First-principles data

HSE06+SOC run on tetragonal SrCu₂F₈ (space group No. 97), holes (remark: The holes are so heavy that they may hop rather than move in bands, which the calculation assumes) finished: thermoelectric power at 900 K and a carrier density of 1e+18 cm⁻³ = 887 μV/K, thermoelectric power at 900 K and a carrier density of 1e+19 cm⁻³ = 689 μV/K, thermoelectric power at 900 K and a carrier density of 1e+20 cm⁻³ = 490 μV/K, thermoelectric power at 900 K and a carrier density of 1e+21 cm⁻³ = 292 μV/K
HSE06+SOC run on half-Heusler VCoSn (space group No. 216), holes finished: thermoelectric power at 900 K and a carrier density of 1e+18 cm⁻³ = 699 μV/K, thermoelectric power at 900 K and a carrier density of 1e+19 cm⁻³ = 701 μV/K, thermoelectric power at 900 K and a carrier density of 1e+20 cm⁻³ = 506 μV/K, thermoelectric power at 900 K and a carrier density of 1e+21 cm⁻³ = 310 μV/K
r2SCAN+SOC run on 21R-SiC, electrons finished: thermoelectric power at 900 K and a carrier density of 1e+19 cm⁻³ = -441 μV/K
HSE06+SOC run on orthorhombic Rb₂As₃ (space group No. 69), electrons finished: thermoelectric power at 900 K and a carrier density of 1e+18 cm⁻³ = -155 μV/K, thermoelectric power at 900 K and a carrier density of 1e+19 cm⁻³ = -560 μV/K, thermoelectric power at 900 K and a carrier density of 1e+20 cm⁻³ = -380 μV/K, thermoelectric power at 900 K and a carrier density of 1e+21 cm⁻³ = -194 μV/K